First-principles data

According to r²SCAN, an In atom (with a share of the trapped electrons; neighbours O at 2.12, 2.23, 2.25, 2.29 and 2.40 Å; nearest metal Ga at 2.90 Å; 2.04 Å from the defect) at an O vacancy (charge 0; the missing O was bonded to 2 In, 1 Ga and 1 Zn; nearest metals Ga at 1.4 Å, In at 2.0 Å, Zn at 2.5 Å, In at 2.7 Å and Zn at 3.2 Å) in amorphous form of InGaZnO₄ (remark: a learned potential made the glass) has a change in atomic-sphere s occupancy Δn_s (same atom, with the defect minus without) of 0.07.
According to r²SCAN, an In atom (with a share of the trapped electrons; neighbours O at 2.11, 2.13 and 2.31 Å; nearest metal In at 2.95 Å; 3.27 Å from the defect) at interstitial H (charge -1; as a hydroxyl; nearest metals In at 2.4 Å, In at 2.6 Å, Zn at 2.6 Å, In at 2.6 Å and In at 3.3 Å) in amorphous oxide with a metal composition of In:Ga:Zn = 2:1:1 (remark: a learned potential made the glass; it may ionize in a larger cell; metals trap two of the electrons, and in HSE06 such forms are almost never as stable as charge +1) has a change in atomic-sphere s occupancy Δn_s (same atom, with the defect minus without) of 0.21.